Calculated properties

Within DFT-PBEsol, chlorine incorporated on the selenium sublattice in Cu3Se2 (space group #113) (dopant: Cl, 25%) is found to have a density of states within about 0.4 eV of the Fermi energy of 0.476 states/eV per atom.